First-principles data

HISS run on near-interface Si vacancy in Si4O5N2/Si(001), d = 8.9 Å into Si from interface 2, 4 bonded Si neighbours (remark: one site in one model; a nearby site is lower; a lower state of another sort isn't counted; a broken-symmetry spin state; the same calculation in HSE06 missed its lab check) finished: thermodynamic charge-state transition energy (+1/0) from the top of the silicon valence band = 0.23 eV, thermodynamic charge-state transition energy (0/-1) from the top of the silicon valence band = 1.09 eV
optB88-vdW//r2SCAN+rVV10 run on clean W(110) surface, reaction Hf(MeCp)2Me(OMe) → Hf(MeCp)2(OMe)* + Me* (Hf(MeCp)2Me(OMe) = methoxo(methyl)bis(methylcyclopentadienyl)hafnium) at a full inhibitor layer of ethanol (bound by EtOH → C2H5O* + ½ H2; 6.7 per nm²), less one molecule per cell,, 1.48 nm² of surface per supercell (remark: not checked against measurements; a product has no bond to the surface, and might desorb; the reference layer relaxed to a lower form) finished: final-state energy with products adsorbed, relative to reactants at infinite separation = 0.23 eV
vdW-DF2 run on GeEt4 adsorbed on bare Cu(111), molecularly adsorbed at 0.67 per nm² (remark: the same calculation in r2SCAN+rVV10 missed its lab check) finished: adsorption energy (negative if bound) = -0.55 eV
HSE06 (partly with r2SCAN force constants) + T-matrix and Boltzmann transport run on diamond cubic Si in Fd-3m, C on Si's site, neutral (remark: the same calculation in r2SCAN missed its lab check) finished: lattice thermal conductivity at 300 K for a defect concentration of 1 × 10¹⁷ cm⁻³ = 174 W/mK, κ_ph (T = 300 K, n_def = 1 × 10¹⁸ cm⁻³) = 173 W/mK, phonon thermal conductivity at 300 K and a defect density of 1 × 10¹⁹ cm⁻³ = 164 W/mK, lattice thermal conductivity at 300 K for a defect concentration of 1 × 10²⁰ cm⁻³ = 126 W/mK, lattice thermal conductivity at 300 K for a defect concentration of 1 × 10²¹ cm⁻³ = 70.4 W/mK
LAK on r2SCAN geometries run on amorphous In-Ga-Zn-O (In:Ga:Zn = 2:1:1), In atom (bonded to 4 O; to 5 O without the defect; 3.56 Å from the defect) at interstitial H (charge -1; as a hydroxyl; nearest metals In at 2.6 Å, In at 2.6 Å, Ga at 2.6 Å, In at 3.0 Å and In at 3.1 Å) (remark: such values missed their lab check, which had only other elements; a learned potential made the glass; it may ionize in a larger cell; metals trap two of the electrons, and in HSE06 such forms are almost never as stable as charge +1; includes a lasting rearrangement of the glass) finished: ¹¹⁵In quadrupolar coupling constant C_Q = -321 MHz
r2SCAN+rVV10 run on a free-standing (101) film of 5 cation layers cut from tetragonal (P42/nmc) Hf0.5Zr0.5O2, indexed on a 3.6 × 3.6 × 5.2 Å cell, Hf and Zr in alternate planes, with 1 × (O replaced by 2 Cl) on each face per 45 Å² cell (remark: not checked against measurements) finished: surface formation energy (mean of both faces, relative to the crystal and free HCl and H2O at 0 K) = 0.70 J m-2, energy above the monoclinic bulk (space group P21/c), with HCl and H2O referenced to the free molecules at 0 K = 292.8 meV per cation, bulk energy difference ΔE, parent phase minus monoclinic (P21/c) phase = 94.9 meV per cation, ΔE_rxn per O exchanged for 2 Cl (clean-slab reference, HCl consumed, H2O formed, negative if favored) = -2.262 eV, unsigned vacuum potential jump ΔV_vac between opposite faces = 0.01 eV, ionisation energy change ΔIE from the bare film (bulk band-edge reference, two-face average) = 1.09 eV
rev-vdW-DF2 run on cyclo[C(C)CCHC(CC)CHCH] adsorbed on Ru(0001) finished: nearest-neighbour C_ads–Ru_surf distance = 2.03 Å, longest C-C bond length in the adsorbate = 1.50 Å
r2SCAN+rVV10 run on polar Pca2₁ phase of HfO2 with 3.12 cat.% Mg and compensating vacancies on 1.56% of O sites, Hf31MgO63 SQS (one configuration), (111) film strained biaxially by -2%, collective polarization reversal, o-t-o path (remark: not checked against measurements) finished: energy barrier for polarization reversal = 59.9 meV per formula unit, energy of the switched state relative to the initial state, with the dopant sites unchanged = 12.4 meV per formula unit, spontaneous polarisation along c, taken as half the switched charge = 53.1 μC/cm2, out-of-plane spontaneous polarization = 31.7 μC/cm2
HSE run on 4H-SiC, substitutional Mn impurity at the Si site (Mn_Si), 4H polytype, charge -1, spin 2, on the quasi-cubic site of Si, about Cs symmetry, nucleus: Si with 4 C at 1.83 to 1.90 Å, 3.09 Å from the atom with the most spin, mean of 2 alike, the higher in isotropic coupling's size of 2 such (remark: the isotropic part lacks core polarization) finished: isotropic part of the ²⁹Si hyperfine tensor = -8.16 MHz, ²⁹Si anisotropic HFCC A_aniso (A∥ = A_iso + 2A_aniso) = -0.64 MHz
r2SCAN-D4//ωB97X-D3(BJ) run on an intermediate of the gas-phase insertion TiBr4 + SiH2 → Ti(SiH2Br)Br3, singlet, with both the old and the new bonds, off the path (remark: not checked against measurements) finished: enthalpy at 298 K with respect to the infinitely separated reactants = -125.8 kJ mol⁻¹
PBE0-D3(BJ)//ωB97X-D3(BJ) run on gaseous AlMe2(NEtMe), name: (ethylmethylamido)dimethylaluminium (remark: not checked against measurements) finished: adiabatic IE = 7.41 eV
TASK run on Si dangling orbital (•Si≡Ge2O) in the near-interface region of HfO2/SiO2 on (001)-oriented Si0.75Ge0.25 strained to the Si lattice, 0.4 Å deep in Si0.75Ge0.25 from interface 4, the bottom (001) face of Si0.75Ge0.25 in contact with SiO2 (remark: one site in one model; the same calculation in HSE06 failed its lab check on Si and SiC) finished: ε(0/-1) − E_VBM, Si0.75Ge0.25 = 0.47 eV
transition-state theory on r2SCAN+rVV10 run on single Cr atom adsorbed on clean TiN(100) (remark: this method missed its lab check on barriers; the program warned about an electronic state) finished: site-to-site jump frequency per path along the easiest direction at 25 °C = 7.1e+07 s⁻¹, site-to-site jump frequency per path along the easiest direction at 100 °C = 5.9e+08 s⁻¹, site-to-site jump frequency per path along the easiest direction at 250 °C = 6.7e+09 s⁻¹, site-to-site jump frequency per path along the easiest direction at 400 °C = 2.5e+10 s⁻¹
B2GP-PLYP-D3(BJ)//ωB97X-D3(BJ) run on gas-phase dissociative ionization e⁻ + Zr(OtBu)2 → Zr(OtBu)⁺ + OtBu + 2 e⁻ (remark: not checked against measurements) finished: reaction threshold energy from thermochemistry at 0 K = 10.86 eV
TASK on r2SCAN geometries run on β-Ga2O3 (C2/m) with Ta on 8.33% of the Ga sites (3.2×10²¹ cm⁻³), periodic array of neutral dopants, site beside 6 O, at the undoped r2SCAN lattice, no spin-orbit coupling (remark: not checked against measurements; dopant states pin the Fermi level, so the carrier count is an estimate) finished: E_F − E_C (rigid-band approximation, undoped host at the same electron concentration) = 1.135 eV, D(E_F) for rigid bands of the pure host at matched electron density = 2.1e+21 per eV per cm³
r2SCAN+rVV10 run on Rh(100) + 10.5 O/nm² (adsorbed on the bare surface), periodic surface cell, 1.15 nm² in area (remark: a rebuilt layer, which a real surface needn't reach; from a provisional projection; its electronic state is in doubt) finished: average back-bond ICOHP to Rh before surface modification (bonds that stay intact, surface Rh that receives 2 added O) = -1.34 eV, bond-averaged ICOHP for intact back bonds from surface Rh with 2 added O to neighboring Rh, after modification = -0.99 eV